Calculated properties

We ran PBEsol on Ga2Ti5N3 (space group R-3m) and found that its mass per unit volume is 5.83 g/cm3, its energy relative to competing phases is 13 meV/atom and its DOS(EF) is 0.55 per eV per atom.